First-principles data

| Formula | Space group | Functional | Imaginary part of the interband dielectric function at 0.5 eV | Imaginary part of the interband dielectric function at 0.75 eV | Imaginary part of the interband dielectric function at 1 eV | Imaginary part of the interband dielectric function at 1.25 eV | Imaginary part of the interband dielectric function at 1.5 eV | Imaginary part of the interband dielectric function at 2 eV |
|---|---|---|---|---|---|---|---|---|
| Ba3Rh4Sn4 | I-43m | r2SCAN | 63 | 39 | 32 | 17 | 16 | 14 |